Computed values

| formula | symmetry | method | volume [Å³/atom] |
|---|---|---|---|
| AuPd3 | I4/mmm | HSE06 | 15.6 |